Calculated properties

OH-terminated amorphous SiO2 (4.1 OH/nm²), reaction O-H* + O-SiMe2Cl* → (O)2SiMe2* + HCl (later ligand exchange; following O-H* + SiMe2Cl2 → O-SiMe2Cl* + HCl; the grafted Si is bonded to one O of the surface), surface supercell of 1.45 nm²; r²SCAN+rVV10 (remark: this method missed its lab check on barriers; one patch of a glass that a learned potential made); E_a 1.31 eV; reverse activation energy from the adsorbed products 1.05 eV
bare (100)-oriented germanium surface with asymmetric dimers in a primitive (2×2) pattern, Cl atom (bonded to Si, and to Ge of the surface) of intact adsorbed Si2Cl6, at a coverage of 0.78/nm²; PBEsol ΔSCF on r²SCAN+rVV10 geometries (remark: its lab check passed, but had no case like this; at best metastable, as a reacted form is lower); BE(Cl 2p3/2) relative to E_vac of the surface prior to adsorption (single-line experimental calibration) 204.32 eV
perovskite-type SrZrO3 co-doped on the Zr sublattice with 1 In and 1 Nb per 8 formula units, lowest-energy configuration in the search, zero-stress geometry, symmetry P-1; r²SCAN+rVV10 (remark: not checked against measurements); effective CN of Zr atoms 6; maximum deviation of zirconium from its ideal crystallographic position 0.00 angstrom; mean niobium–ligand distance 1.997 angstrom; smallest nearest-neighbor distance around Nb 1.961 angstrom; effective CN of Nb atoms 6; maximum deviation of niobium from its ideal crystallographic position 0.00 angstrom
hydroxylated monoclinic ZrO2(001), with 7.5 bridging OH per nm², after replacing 3.7 OH per nm² by Cl, 1.07 nm² cell; r²SCAN+rVV10; initial-state mean Bader charge of the surface zirconium atoms that go on to bond 1 added Cl 2.66 e; final-state mean Bader charge of surface zirconium bonded to 1 added Cl 2.64 e; initial mean bond distance to back-bonded O neighbours, intact bonds, for surface Zr that takes up 1 added Cl 2.127 angstrom; post-modification average Zr–O back-bond distance (unbroken bonds) at surface Zr sites with 1 added Cl 2.123 angstrom
reaction 2 NiCp(NO)(g) + 3 AlI3(g) + 21/2 H2(g) → Ni2Al3(s) + 2 CpH(g) + 2 NH3(g) + 2 H2O(g) + 9 HI(g); r²SCAN+rVV10//rev-vdW-DF2 (remark: this method missed its lab check, putting depositions too far uphill); electronic energy change of the reaction, ΔE -1.89 eV; free energy of reaction, ΔG_r, at 200 °C and a partial pressure of 1 bar for each gas -1.25 eV; free energy of reaction, ΔG_r, at 300 °C and a partial pressure of 1 bar for each gas -1.29 eV; free energy of reaction, ΔG_r, at 400 °C and a partial pressure of 1 bar for each gas -1.31 eV
α-GaN, Li_Ga-O_N complex, overall spin moment 2 μB when the defect charge is +1, 1 μB when it is 0; DFT-HSE06; donor level (0/+) above E_v 0.17 eV; donor level (0/+) below E_c 3.04 eV
ordered Hf0.5Zr0.5O2 (Pc, no. 7), C_O-C_O complex, polar orthorhombic phase, Hf and Zr in alternate (001) planes, charge +4, at a 4-fold site of O, C1 symmetry, local vibrational mode: the 3rd highest of 4; PBEsol at r²SCAN's lattice (remark: its lab check passed, but had no case like this; the structure may be metastable in r2SCAN); harmonic frequency 930 cm^-1
(0001) face of bare cobalt, ordered monolayer of the carboxylic acid C13H10O2 (R-COOH → RCOO* + ½ H2, R = biphenyl-4-yl), 3.81 × 10¹⁴ molecules/cm², 2 per cell; BEEF-vdW on rev-vdW-DF2 geometries (remark: this kind of calculation missed its lab check; such changes were mostly too negative); coating-induced work function change -1.42 eV
SiC (F-43m, no. 216), under negative hydrostatic pressure; DFT-r2SCAN; volumetric strain at 0.8% mean normal strain 2.4 %; volumetric strain at 2% mean normal strain 6.1 %; volumetric strain at 4% mean normal strain 12.5 %; volumetric strain at 6% mean normal strain 19.1 %; volumetric strain at 8% mean normal strain 26.0 %; volumetric strain at 10% mean normal strain 33.1 %
hydroxylated (-111)-oriented monoclinic HfO2 surface with 2.3 × 10¹⁴ terminal and 2.3 × 10¹⁴ bridging OH per cm², band of the antisymmetric Hf-O stretch of O bonded to four Hf (mixed with the Hf-O stretch of OH bonded to two Hf; one mode per cell) at the reacting site after the step O-HfCl3* + H2O → O-HfCl2(OH)* + HCl (earlier: HfCl4 binds at O-H and loses Cl as HCl), simulation cell of 1.3 nm²; r²SCAN+rVV10 (remark: the product may have lower forms; less sure, as it couples to atoms that were held); proportion of the band due to the named motion 38 %
Si(001) 2x1 (rest of the surface covered with H), reaction Ga(CH3)2* + H* → GaCH3* + CH4(g) (elimination from an adsorbed fragment; the group's CH3 leaves with the other site's H, and its Ga atom bonds to that site) at neighbouring atoms of two dimers in one row (Si-Ga(CH3)2 and Si-H), simulation cell of area 2.36 nm²; transition-state theory on r²SCAN+rVV10 (remark: not checked against measurements); lg(k/s⁻¹) for passage through the transition state at 400 °C -1.2; lg(k/s⁻¹) for passage through the transition state at 600 °C 1.9; lg(k/s⁻¹) for passage through the transition state at 800 °C 3.9; lg(k/s⁻¹) for passage through the transition state at 1000 °C 5.2
Al:CdS in the wurtzite (P6₃mc) structure at [Al] = 2.8×10²⁰ cm⁻³, i.e. 1.39% of the Cd sites, periodically arranged neutral impurities, cell dimensions from r2SCAN+rVV10 for the undoped crystal, no spin-orbit interaction; DFT-r2SCAN (remark: the same calculation in HSE06 missed its lab check); calculated E_g(doped) − E_g(undoped), taken between host-like band edges -0.005 eV
amorphous 1:1:4 indium-gallium-zinc oxide, Zn atom (neighbours O at 1.88, 2.01 and 2.02 Å; H at 1.63 Å; nearest metal Zn at 2.72 Å; 1.63 Å from the defect) at an O vacancy with one H 3.4 Å away (charge -1; as H on metal; the missing O was bonded to 1 Ga and 2 Zn; the metals nearest to the vacant site are Zn at 1.6 Å, Zn at 1.7 Å, Zn at 2.1 Å, Zn at 2.2 Å and Zn at 3.3 Å); LAK ΔSCF on r²SCAN geometries (remark: not checked against measurements; a learned potential made the glass; it may ionize in a larger cell; metals trap two of the electrons, and in HSE06 such forms are almost never as stable as charge +1; includes a lasting rearrangement of the glass; without the cell's charged background, about 0.2 eV higher per unit of positive charge); Zn 2p binding energy relative to the average for zinc in the defect-free film 0.18 eV
Ta-doped Σ13 (510)[001] symmetric tilt GB in fcc Cu, dopant on Cu site, 1.02 dopant atoms/nm²; r²SCAN + Landauer transport (remark: this method missed its lab check on pure metals' clean boundaries; may not be converged); segregation-induced change in GB specific resistance 0.175 fΩ m²; AR 0.287 fΩ m²; mean electron reflectance 24.5 %; Landauer conductance per unit area 0.8527 ×10¹⁵ S/m²
Au_Ni in a-Ni50Ta50, averaged over sites; RPBE on r²SCAN geometries (remark: not checked against measurements; a learned potential made the glass; only 2 sites gave a value; sites were chosen for an easy hop of the host's atom); binding energy of the solute–V_Ni pair at neighbouring sites (positive = bound) 0.31 eV; jump barrier into an adjacent nickel vacancy 1.45 eV
non-polar orthorhombic (Pbcn) HfO2 with N on 3.12% of the anion sites and compensating vacancies on 1.56% of the O sites, in its most stable orientation for a coherent match to the (001) plane of the polar polymorph under -2% biaxial strain, Hf32O61N2 supercell; HSE06 on r²SCAN+rVV10 geometries (remark: not checked against measurements); total energy relative to the ferroelectric orthorhombic (Pca2_1) film -8.8 meV per formula unit
wurtzite AlN (P63mc), Ca on Al's site next to a vacancy of N, net spin 0 μB at charge 0 and 1 μB at charge -1; HISS (remark: such values missed their lab check); emission FWHM at 0 K for hole capture in charge state -1 0.55 eV
second transition state in the aqueous cleavage of the Si-Si bond of SiH3-SiH3 (a cluster model of silicon) by water, 6 further explicit waters, in pure water, associative path; at this point: Si-Si breaks; ωB97M-V/SMD//B3LYP-D4; Wiberg bond index of the Si–Si bond to the leaving group 0.33; intrinsic atomic orbital (IAO) charge on the Si center 0.87 e; charge of the departing Si atom in the intrinsic atomic orbital basis -0.18 e
bare GaAs(110) surface, reaction AsH2C(CH3)3(g) → AsHC(CH3)3* + H* (dissociative adsorption; AsHC(CH3)3 goes to the Ga atom and H to the As atom) at two bonded surface atoms (bare Ga and bare As), surface supercell of 1.35 nm²; transition-state theory on r²SCAN+rVV10 (remark: this method missed its lab check on barriers); log10 of the rate constant in s⁻¹ from the adsorbed state at 400 °C 4.5; log10 of the rate constant in s⁻¹ from the adsorbed state at 550 °C 6.0; log10 of the rate constant in s⁻¹ from the adsorbed state at 700 °C 7.1
β-ZrF4(-111), reaction Zr(Me2amd)2* + 2 F* → Zr vacancy + ZrF2(Me2amd)2(g) (Me2amd = N,N'-dimethylacetamidinate) at a top Zr atom (originally bonded to 6 F), 1.80 nm² cell; r²SCAN+rVV10 (remark: not checked against measurements); desorption energy (E_des) of the etch product 2.67 eV
one adsorbed Mn atom on a (111)-oriented Pt substrate compressed by 1.5% along both in-plane directions; r²SCAN+rVV10; minimum adatom–Pt distance in the ground-state adsorption geometry 2.51 angstrom; adatom height at the lowest-energy site, relative to the outermost atom of the clean surface 1.97 angstrom; Bader charge at the preferred adsorption site 0.94 e; Hirshfeld spin moment (absolute value) of the adsorbed atom at its global-minimum adsorption site 4.61 μB; energy in the hcp hollow less that in the fcc hollow -0.012 eV
Si0.5Ge0.5(100) with OH-terminated Si and H-terminated Ge on every dimer, on alternate sides of the row, reaction O-H* + AlMe3 → O-AlMe2* + CH4 (first ligand exchange), surface supercell of 1.22 nm²; r²SCAN+rVV10 (remark: not checked against measurements; one random arrangement of the alloy); adsorption energy before reaction (negative if bound) -1.41 eV; energy of the separated products relative to the separated reactants -2.17 eV; energy of the adsorbed products relative to the separated reactants, before desorption -2.33 eV; desorption energy of the gaseous product 0.16 eV
ordered GeSe0.75S0.25 (P-1, no. 2), Co_i center, chemically ordered alloy; DFT-HSE06 (remark: a lower state may be missing; a charge may not be stable; this method missed its lab check on levels); emission FWHM at 300 K for hole capture in charge state 0 0.39 eV
gaseous Ru(dmbd)(CO), name: carbonyl(2,3-dimethylbutadiene)ruthenium; binary-encounter-Bethe (BEB) theory on Hartree-Fock orbitals with an ωB97M-V threshold (remark: not checked against measurements); electron-impact TICS at 8 eV 0.116 Å²; electron-impact TICS at 10 eV 0.784 Å²
reaction Ti(CH3)Cl3* → TiCl3* + CH3* on Al-terminated γ-TiAl(110) precovered with 6.6 C2H5 per nm², A = 1.37 nm²; harmonic transition-state theory on r²SCAN+rVV10//rev-vdW-DF2 (remark: the same calculation in rev-vdW-DF2 missed its lab check on clean surfaces' barriers; the barrier may be far too high, as the path may not begin at the reactant's lowest pose; the surface itself rearranges; the energy of spin polarization is rev-vdW-DF2's; the layer rearranges into a higher form than its reference, and a lower one may exist; may include a further rebuilding of the surface; the slab's lower magnetic state isn't used; may be too fast, as any rise to the separated fragments isn't counted); log10 of the reactive sticking probability at 300 °C, assuming no blocking by the layer -28.7
reaction H2* → 2 H* on Co/Si-terminated CoSi(100) precovered with 8.5 Cl per nm², A = 1.17 nm²; optB88-vdW//rev-vdW-DF2 (remark: the same calculation in rev-vdW-DF2 missed its lab check on clean surfaces' barriers; the surface itself rearranges); energy barrier for the surface reaction from the adsorbed initial state 0.34 eV; activation energy of the reverse reaction from the separately adsorbed products 0.21 eV; ΔΔE_TS (covered − clean, each vs. gas phase) 0.40 eV
amorphous 2:1:1 indium-gallium-zinc oxide, O atom (of those within 4 Å) whose 1s level changes most at an O vacancy (charge 0); r²SCAN with half a core hole (remark: such values missed their lab check; a learned potential made the glass; some sites may ionize in a larger cell; some sites include a lasting rearrangement of the glass); spectral centre of mass of the O K-edge absorption (528 to 548 eV, 1 eV smearing, calibrated using the measured peak of ZnO, minimum among 33 sites) 537.92 eV; O K-edge absorption centroid (528–548 eV, 1 eV broadening, calibrated to the measured ZnO peak, maximum over 33 sites) 539.29 eV; O K-edge NEXAFS centroid variability between sites (1 SD, n = 33) 0.31 eV; O K-edge XAS centroid (528–548 eV, 1 eV broadening, calibrated to the measured ZnO peak), averaged over the 4 sites bonded to 2 In and 1 Ga 538.83 eV; O K-edge NEXAFS centroid position (528 to 548 eV, broadened by 1 eV, energy axis calibrated on the experimental ZnO peak, mean of the 6 absorbing sites with a first coordination shell of 2 In, 1 Ga and 1 Zn) 538.54 eV
gas-phase reaction Hf(N(CH3)2)4 + Si(NH2)4 → Hf(N(CH3)2)3(NH2) + Si(NH2)3(N(CH3)2), second reactant: a molecular model of an amino group; surface modeled: silicon nitride; ωB97M-V//ωB97X-D3(BJ) (remark: not checked against measurements); ΔH_r(T = 298 K) 5.4 kJ/mol; free enthalpy of reaction Δ_rG at 100 °C and 1 bar -5.7 kJ/mol; free enthalpy of reaction Δ_rG at 200 °C and 1 bar -9.1 kJ/mol; free enthalpy of reaction Δ_rG at 300 °C and 1 bar -12.6 kJ/mol; free enthalpy of reaction Δ_rG at 400 °C and 1 bar -16.2 kJ/mol
amorphous Ga-Zn mixed oxide with a molar Ga-to-Zn ratio of 1:1, Zn atom (bonded to 3 O and 1 H; to 4 O without the defect; 2.05 Å from the defect) at an O vacancy holding two H (charge +2; as one H on metal and a hydroxyl; the missing O was bonded to 1 Ga and 2 Zn; nearest metals Ga at 1.7 Å, Zn at 2.1 Å, Zn at 2.1 Å, Zn at 2.9 Å and Zn at 3.8 Å); HSE06 on r²SCAN geometries (remark: such values missed their lab check; a learned potential made the glass); ⁶⁷Zn NQCC (C_Q) -33.2 MHz
one Na atom on free-standing pristine graphene, at 4% biaxial tension; rev-vdW-DF2 on r²SCAN+rVV10 geometries (remark: the same calculation in r2SCAN+rVV10 missed its lab check); E_sheet + E_free atom − E_sheet+atom at the most stable site 1.09 eV; energy of the transition state for crossing the sheet, with the free atom as zero 11.00 eV
TiSi2 (Fddd, no. 70), Ga randomly substituted for Si, concentration 18% on the silicon sublattice, 11.9 per 100 sites overall, frozen ions, orientationally averaged; r²SCAN + Kubo-Greenwood on PBEsol geometries; ρ_res 23.6 μΩ cm; ratio of residual resistivity ρ_0 to defect content 2.0 μΩ cm per % of sites
h-BN (P63/mmc), Be on B's site next to a vacancy of N, at the measured lattice, charge -1, spin 1/2, about C2v symmetry, nucleus: Be with 2 N at 1.58 Å, part of the defect, 2.23 Å from the atom with the most spin; DD-PBE0 on HSE06 geometries; A_iso(⁹Be) 0.89 MHz; axial hyperfine constant (A∥ − a_iso)/2 of the ⁹Be nucleus -0.74 MHz; spin density integrated over the atom's Voronoi cell 0.091 electrons